Computed values

compound	symmetry	case	method	remark	⁹¹Zr dipolar hyperfine term T (A∥ = a_iso + 2T) [MHz]
monoclinic ZrO2	-	iridium substituting for zirconium (IrZr), charge +1, spin 1, about C1 symmetry, nucleus: Zr with 7 O at 2.04 to 2.27 Å, 3.21 Å from the atom with the most spin	DD-PBE0 on HSE06 geometries	hardly checked against measurements for such a metal; the ground state is unsure; the isotropic part lacks core polarization	-1.46
HfZrO4	Pc	Ta on Hf's site next to a vacancy of O, polar orthorhombic phase, Hf and Zr in alternate (001) planes, charge -2, spin 1/2, on the O site with 1 Hf and 2 Zr at a mean 2.11 Å, about C1 symmetry, nucleus: Zr with 6 O at 2.03 to 2.31 Å, 3.06 Å from the atom with the most spin	hybrid DFT (HSE06)	hardly checked against measurements for such a metal; the isotropic part lacks core polarization	-6.32